When hafnium at the yttrium position in yttrium hexaboride (space group Pm$\bar{3}$m) (1 in 8) is calculated with r2SCAN, the density of states within about 0.4 eV of the Fermi level is 0.118 states/eV per atom.
When a neutral Zr interstitial in ZrTiSe4 (space group P2/m) (under +2.4% of biaxial strain in the (100) plane, 24-atom cell) is calculated with LDA, the density of states within about 0.4 eV of the Fermi level is 0.467 states/eV per atom.
When Pd substituting for Ni (next to 4 Al and 10 Ni) in Ni3Al2 (space group P4/mmm) (1 in 24) is calculated with PBEsol, the density of states within about 0.4 eV of the Fermi level is 0.654 states/eV per atom, the spin polarisation near the Fermi level is -4.99 % and the largest spin moment on one atom is 0.127 μB.
We ran PBE+D4 on Hg$_{3}$Li (space group P6$_{3}$/mmc) and found that its density of states within about 0.4 eV of the Fermi level is 0.277 states/eV per atom.
When β′-CuZn is calculated with optB86b-vdW (remark: doubtful), the density of states within about 0.4 eV of the Fermi level is 0.247 states/eV per atom.
When chlorine at the carbon position in TaVC (space group P3m1) (1 in 9) is calculated with PW91+U, the density of states within about 0.4 eV of the Fermi level is 0.549 states/eV per atom.
We ran GFN1-xTB (tight binding) on S substituting for Se (next to 2 Mo and 1 W) in NbW2MoSe8 (space group Pmm2) (1 in 16) and found that its density of states within about 0.4 eV of the Fermi level is 0.302 states/eV per atom.
We ran LDA on Ir$_{2}$PtAl$_{4}$ (space group C2/m) and found that its density of states within about 0.4 eV of the Fermi level is 0.482 states/eV per atom.